When SrPbGe2O6 (space group Fm-3m) (-1.5% axial strain in the [111] direction) is calculated with r2SCAN meta-GGA, the average volume per atom is 11.1 A^3/atom. We ran PET-MAD-S 1.6+D3(BJ) (machine-learned potential) on YHCl2 (space group P63/mmc) (+1% uniaxial strain along [1-100]) and found that its strain-induced change in total energy is 0.719 meV/atom and its uniaxial stress (+ tensile, − compressive) is 1.141 GPa. We ran MACE-MPA-0 (machine-learned potential) on the barium gold oxide BaAu2O2 (space group I4_1/amd) (remark: without LO-TO splitting) and found that its ω_max(Γ) is 498 cm⁻¹. We ran r2SCAN meta-GGA on tetragonal SiS2 (space group I-42d) (at 6 GPa) and found that its calculated direct band gap is 2.829 eV. We ran r2SCAN meta-GGA on MgNi2Ga intermetallic (space group Fm-3m) and found that its average volume per atom is 12.5 A^3/atom. We ran DFT-LDA on Au3Pd4 intermetallic (space group I4/mmm) and found that its D(E) averaged from about 0.2 eV below to about 0.2 eV above EF is 1.056 states/eV per atom. We ran HSE06 hybrid DFT on Ba3Cu6SiGe2 (space group C2/m) (biaxial ε∥ = +2.25%, (001) plane) and found that its calculated Eg is 0.00 eV. When VTaSiC3 (space group P3m1) (-1% uniaxial strain along [1-100]) is calculated with optB88-vdW, the D(E) averaged from about 0.2 eV below to about 0.2 eV above EF is 0.475 states/eV per atom.